Relaxed structures from a DFT study of these cases:
- solid Cr(C11H14)(CO)3 (C11H14 has SMILES CC1Cc2ccccc2C1C); molecular crystal
- gaseous Cr(C11H14)(CO)3 (C11H14 has SMILES CC1Cc2ccccc2C1C)

They can include metastable forms, forms that only their symmetry keeps from distorting, and reference structures, such as a clean host or a free molecule. Many lattices were held, and may come from another functional.

The crystal (Cr(C11H14)(CO)3), relaxed in rev-vdW-DF2 with the lattice free:
{"group": "P2_12_12_1", "cell": {"a": 7.372, "b": 9.849, "c": 17.629}, "sites": [["C", "4a", 0.0127, 0.998, 0.4039], ["C", "4a", 0.0205, 0.2546, 0.2827], ["C", "4a", 0.0217, 0.5216, 0.4976], ["C", "4a", 0.0376, 0.3603, 0.0863], ["C", "4a", 0.0944, 0.7381, 0.1452], ["C", "4a", 0.1029, 0.3409, 0.6832], ["C", "4a", 0.1157, 0.5888, 0.1277], ["C", "4a", 0.1605, 0.5943, 0.6391], ["C", "4a", 0.1761, 0.0866, 0.7009], ["C", "4a", 0.1814, 0.3971, 0.9412], ["C", "4a", 0.205, 0.2142, 0.6536], ["C", "4a", 0.2098, 0.4569, 0.6503], ["C", "4a", 0.2117, 0.3133, 0.1086], ["C", "4a", 0.2138, 0.644, 0.9775], ["Cr", "4a", 0.2428, 0.4847, 0.028], ["H", "4a", 0.0241, 0.6299, 0.6526], ["H", "4a", 0.0273, 0.7923, 0.0984], ["H", "4a", 0.0316, 0.0577, 0.7008], ["H", "4a", 0.0396, 0.3627, 0.2687], ["H", "4a", 0.041, 0.8418, 0.8332], ["H", "4a", 0.044, 0.7048, 0.2666], ["H", "4a", 0.0572, 0.7903, 0.4407], ["H", "4a", 0.1092, 0.3464, 0.7459], ["H", "4a", 0.1441, 0.0343, 0.4239], ["H", "4a", 0.155, 0.1944, 0.5956], ["H", "4a", 0.1557, 0.209, 0.2906], ["H", "4a", 0.219, 0.1012, 0.7603], ["H", "4a", 0.2468, 0.9998, 0.1775], ["H", "4a", 0.2499, 0.792, 0.5985], ["O", "4a", 0.1307, 0.0288, 0.0222], ["O", "4a", 0.1428, 0.3403, 0.8845], ["O", "4a", 0.1931, 0.7472, 0.9449]]}

A free molecule (14 C, 1 Cr, 14 H and 3 O atoms), relaxed in rev-vdW-DF2:
32
pbc="F F F"
H -0.579 1.971 3.452
H -2.143 1.758 2.636
H -1.083 3.12 2.196
H -2.889 2.299 0.355
H -2.87 1.3 -1.115
H -2.994 0.524 0.478
H 0.387 -0.593 2.49
H -1.366 -0.638 2.191
H 0.65 1.506 1.356
H -0.565 2.136 -0.551
H 0.731 -3.623 -1.539
H 0.159 -1.988 -3.346
H 0.543 -2.965 0.869
H -0.606 0.324 -2.764
O 3.311 -0.7 1.437
O 2.375 2.001 -1.625
O 3.776 -1.881 -2.626
C 2.632 -0.744 0.483
C 2.06 0.899 -1.379
C 2.9 -1.456 -1.977
C -1.094 2.057 2.483
C -2.524 1.354 -0.072
C -0.395 -0.32 1.764
C -0.407 1.193 1.435
C -0.991 1.273 -0.01
C 0.348 -2.638 -1.273
C 0.021 -1.707 -2.302
C 0.241 -2.267 0.085
C -0.41 -0.404 -1.974
C -0.207 -0.96 0.415
C -0.527 -0.034 -0.607
Cr 1.518 -0.798 -0.966

A free molecule (14 C, 1 Cr, 14 H and 3 O atoms), relaxed in rev-vdW-DF2:
32
pbc="F F F"
H 0.851 1.676 -3.551
H 2.127 2.098 -2.389
H 0.623 3.053 -2.453
H 2.027 3.103 -0.143
H 1.92 2.319 1.45
H 2.7 1.469 0.098
H 0.497 -0.95 -2.354
H 2.031 -0.357 -1.681
H -0.691 1.038 -1.726
H -0.289 2.247 0.246
H 0.037 -3.466 2.004
H -0.434 -1.552 3.546
H 0.652 -3.044 -0.385
H -0.292 0.806 2.716
O -3.204 1.224 0.595
O -3.592 -2.735 2.071
O -2.426 -2.004 -1.946
C -2.518 0.277 0.663
C -2.74 -2.124 1.552
C -2.046 -1.688 -0.884
C 1.036 2.034 -2.527
C 1.868 2.14 0.365
C 0.933 -0.349 -1.541
C 0.391 1.101 -1.511
C 0.51 1.531 -0.015
C 0.154 -2.443 1.645
C -0.114 -1.353 2.524
C 0.5 -2.206 0.297
C -0.034 -0.024 2.056
C 0.596 -0.867 -0.17
C 0.327 0.214 0.703
Cr -1.399 -1.167 0.745
